Calculated properties

Crystal	Symmetry	System	Method	Remark	Result	experiment
10H-carborundum	P3m1	Mg_Si defect	the study of a defect (r2SCAN, against HSE06's band edges)	-	ΔHf of the defect at EF = E_VBM + Eg/2 in its most favorable growth limit 3.38 eV	-
Zn8ScO5(BO3)2(OH)3	C2	nonmagnetic calculation	r2SCANh	-	calculated direct gap Eg^dir 3.75 eV; mass per unit volume 3.91 g/cc	-
zinc tin antimonide	I-42d	-	HSEsol	-	calculated band gap 0.6 eV	band gap 0.4 eV (chalcopyrite)
YZnPO	R-3m	(0001) surface	r2SCAN	-	E_surf 0.5 J m-2	-
Tm2N	R-3m	-	r2SCAN	-	ΔHf -1.3 eV atom⁻¹	-
InTi8Nb8Sb7O48	P1	-	r2SCANh	-	volume per atom 12 Å3/atom	-
BaAgBi	P63/mmc	-	r2SCAN+rVV10	-	mass per unit volume 7.69 g/cc; cohesive energy Ec 3.44 eV atom⁻¹; N(EF) 0.004 per eV per atom	-
CaZnSnS4	Fdd2	-	r2SCAN	-	net magnetic moment μ 0.0 μ_B/atom	-
Zr6Ru7Al16	Fm-3m	-	r2SCAN+rVV10	-	bulk modulus B 160 GPa	-
NaAgCl4	P21/c	-	r2SCAN+rVV10	-	volume per atom 24 Å3/atom	-
Cu3Au-type TiZn3(211) surface	-	-	r2SCAN	-	electron work function 4.0 eV	-
MgCu2-type SrAl2	Fd-3m	(111) surface	r2SCAN	-	electron work function 2.2 eV	-
YCuOSe	P4/nmm	-	r2SCAN	-	mass per unit volume 6.27 g/cc; decomposition energy ΔEd (compound minus competing phases) 13 meV per atom; cohesive energy Ec 5.53 eV atom⁻¹	-
Ti2NbAlB8	P6/mmm	-	r2SCAN	-	volume per atom 9 Å3/atom	-
Sc2OsZn	P4/mmm	-	r2SCAN+rVV10	-	elongation of the Wulff shape 1; Wulff shape flatness 1.307; surface area fraction of the dominant form on the equilibrium crystal shape 21 %; ⟨γ⟩_Wulff 1.95 J m-2; energy of formation of a 5 nm nanocrystal -0.221 eV atom⁻¹; sphericity of the Wulff shape 0.96	-
Zr3SbN	Cmcm	-	r2SCAN	-	net magnetic moment μ 0.0 μ_B/atom	-
La2IrO6	P21/c	-	HSE06	-	calculated band gap 2.0 eV	-
dizirconium carbide(10-14) surface	R-3m	-	r2SCAN	-	electron work function 3.6 eV	-
Sc5Pb3(10-12) surface	P63/mcm	-	r2SCAN	-	electron work function 3.8 eV	-
La2Si3O9	P63/m	-	r2SCAN+U, at the ground state's structure	-	estimated depth of the Ce³⁺ 5d level below the conduction band edge 0.69 eV	-
LaRhO3	Pnma	-	HSE06	-	calculated band gap 2.1 eV	band gap 1.35 eV
Hf3Zr2Ge3	Cmcm	slab: large	RPBE	+1.45 eV and +1.43 eV on other faces	RPBE ΔΔE_ads (H − OH) 0.81 eV	-
HfTi2C	Cmmm	-	r2SCAN	-	ΔHf -0.5 eV atom⁻¹	-
InSbTe3	P21/m	-	G0W0 with spin-orbit coupling	-	calculated band gap 0.5 eV	-
CsGaH3(001) surface	C2/m	-	r2SCAN	-	E_surf 0.1 J m-2	-
K2SnSe3	P-1	-	r2SCAN+rVV10	-	bulk modulus B 17 GPa	-
LiZrGa2(111) surface	P4/mmm	-	r2SCAN	-	electron work function 3.8 eV	-
Na3U4O12	Im-3	-	r2SCAN	-	calculated band gap 0.0 eV	-
Hf6Ni16Si7	Fm-3m	-	r2SCAN	-	mass per unit volume 10.10 g/cc; decomposition energy ΔEd (compound minus competing phases) -95 meV per atom; cohesive energy Ec 5.80 eV atom⁻¹; N(EF) 0.50 per eV per atom	-
Hf5Pb3B(10-10) surface	P63/mcm	-	r2SCAN	on (10−10), next to Hf	r2SCAN H2O* dissociation barrier 0.45 eV; transition-state (TS) energy for H2O splitting at the r2SCAN level -0.509 eV	-
pyrochlore bismuth tin oxide	Fd-3m	-	HSE06	-	minimum vertical separation between the two lowest conduction bands near the CBM (HSE06, up to 5 eV) 0.32 eV	-
Mg(BF4)F	C2/c	-	r2SCAN+rVV10	-	bulk modulus B 40 GPa	-